[r²SCAN+U] CoNi2SbO6 [P1]: calculated VBM–CBM gap = 1.16 eV
[HSE] V3O11P2 [P21/c]: calculated VBM–CBM gap = 2.38 eV